MoRuN$_2$ (Pnnm, #58); GGA-PBE; N(E) within ~0.2 eV of E$_F$: 0.776 states/eV per atom
NiZnAl$_4$ (I422, #97), (100) face, 15.1 Å slab; GGA-PBEsol; N(E) within ~0.2 eV of E$_F$: 0.385 states/eV per atom
HfTiSi$_4$ (F222, #22), (110) face, 8.4 Å slab; r²SCAN; N(E) within ~0.2 eV of E$_F$: 0.544 states/eV per atom
PtNiGeSi (P2$_1$/m, #11), (010) face, 3.6 Å slab; GGA-PBEsol (remark: doubtful); N(E) within ~0.2 eV of E$_F$: 0.371 states/eV per atom
AlCu (P$\bar{6}$m2, #187), (11$\bar{2}$0) face, 6.9 Å slab; DFT-LDA; N(E) within ~0.2 eV of E$_F$: 0.344 states/eV per atom
zirconium disilicide, thin film exposing the (110) face, about 7 Å thick, with tantalum in place of the outermost zirconium; GGA-PBE; N(E) within ~0.2 eV of E$_F$: 0.574 states/eV per atom
NbPt2 (Immm), (010) surface, 4.0 Å film; GGA-PBEsol; N(E) within ~0.2 eV of E$_F$: 0.741 states/eV per atom
CaAu$_2$Cd, thin film exposing the (110) face, about 7 Å thick, with indium in place of the outermost calcium; optB86b-vdW (remark: doubtful); N(E) within ~0.2 eV of E$_F$: 0.307 states/eV per atom
diniobium carbide (P$\bar{3}$m1, #164), (11$\bar{2}$0) face, 6.3 Å slab; GGA-PBEsol; N(E) within ~0.2 eV of E$_F$: 0.848 states/eV per atom
Ni$_2$InSb (Pmn2$_1$, #31), (100) face, 5.7 Å slab; GGA-PBE; N(E) within ~0.2 eV of E$_F$: 0.680 states/eV per atom
palladium, thin film exposing the (110) face, about 8 Å thick, with copper in place of the outermost palladium; GGA-PBEsol; N(E) within ~0.2 eV of E$_F$: 1.427 states/eV per atom
CdI2-type vanadium ditelluride, two-dimensional structure, 2L; DFT-LDA; N(E) within ~0.2 eV of E$_F$: 0.838 states/eV per atom; maximum spin magnetic moment on a single atom: 0.016 μ_B
TiNbO$_4$ (Cmmm, #65), (100) face, 6.6 Å slab; DFT-LDA; N(E) within ~0.2 eV of E$_F$: 0.469 states/eV per atom
rock-salt titanium nitride, (001) face, 12.6 Å slab; GGA-PBEsol; N(E) within ~0.2 eV of E$_F$: 0.352 states/eV per atom
cupric oxide (P4$_2$/mmc, #131), (101) face, 10.3 Å slab; RPBE; N(E) within ~0.2 eV of E$_F$: 0.634 states/eV per atom
Co$_2$Al$_5$ (C2/m, #12), (110) face, 10.4 Å slab; DFT-LDA; N(E) within ~0.2 eV of E$_F$: 0.617 states/eV per atom
B1 hafnium carbide, (001) face, 18.6 Å slab; GGA-PBEsol; N(E) within ~0.2 eV of E$_F$: 0.129 states/eV per atom
HfZrN$_2$ (P4/mmm, #123), (110) face, 9.1 Å slab; WC; N(E) within ~0.2 eV of E$_F$: 0.396 states/eV per atom
ε-titanium hydride (I4/mmm, #139), (101) face, 7.6 Å slab; DFT-LDA; N(E) within ~0.2 eV of E$_F$: 0.533 states/eV per atom
TiPdSi$_2$ (Pmn2$_1$, #31); r²SCAN+rVV10; N(E) within ~0.2 eV of E$_F$: 0.371 states/eV per atom
Hf$_3$SSe$_3$Te$_2$ (Cm, #8), two-dimensional structure, 2L; rev-vdW-DF2; N(E) within ~0.2 eV of E$_F$: 0.172 states/eV per atom
RuCuAl$_4$ (P4/nmm, #129), (100) face, 8.3 Å slab; r²SCAN+SOC; N(E) within ~0.2 eV of E$_F$: 0.366 states/eV per atom
hexagonal tantalum disilicide, (0001) face, 13.1 Å slab; GGA-PBEsol; N(E) within ~0.2 eV of E$_F$: 0.638 states/eV per atom
CSi$_7$ (Cm, #8), (010) face, 9.1 Å slab; WC; N(E) within ~0.2 eV of E$_F$: 0.287 states/eV per atom
NbW$_2$SiGe$_5$ (Cm, #8), (010) face, 7.0 Å slab; GGA-PBEsol; N(E) within ~0.2 eV of E$_F$: 0.731 states/eV per atom
B20 manganese monosilicide (P2$_1$3, #198), (001) face, 8.9 Å slab; BLYP; N(E) within ~0.2 eV of E$_F$: 0.548 states/eV per atom; spin polarisation near the Fermi level: -41.90 %; maximum spin magnetic moment on a single atom: 2.844 μ_B
niobium monocarbide, thin film exposing the (001) face, about 11 Å thick, with hafnium in place of the outermost niobium; GGA-PBEsol; N(E) within ~0.2 eV of E$_F$: 0.317 states/eV per atom
RuRh (R$\bar{3}$m, #166), (11$\bar{2}$0) face, 8.0 Å slab; revPBE; N(E) within ~0.2 eV of E$_F$: 1.439 states/eV per atom
FeB-type HfSi (Pnma), (100) surface, 13.6 Å film; DFT-LDA; N(E) within ~0.2 eV of E$_F$: 0.508 states/eV per atom
ZrSnSe$_4$ (C2/m, #12), two-dimensional structure, 4L; vdW-DF-cx; N(E) within ~0.2 eV of E$_F$: 0.266 states/eV per atom
bcc molybdenum; GGA-PBE; N(E) within ~0.2 eV of E$_F$: 0.635 states/eV per atom; ⟨v$_F$⟩: 7.807 10⁵ m/s
SrHg (Pm$\bar{3}$m, #221), (110) face, 8.5 Å slab; GGA-PBE; N(E) within ~0.2 eV of E$_F$: 0.911 states/eV per atom